Computed values

## O$_5$TiTl$_2$ [C2/c, No. 15]
r²SCAN+rVV10 results
modulus of rigidity (G): 44 GPa
Young's modulus (Y): 120 GPa

## CuInPb$_2$ [Cmcm, No. 63]
r2SCAN results
modulus of rigidity (G): 13 GPa
Young's modulus (Y): 36 GPa